Calculated properties

hexagonal MoNiP (P-62m, No. 189) / r2SCAN meta-GGA / shear modulus 101 GPa / elastic modulus 267 GPa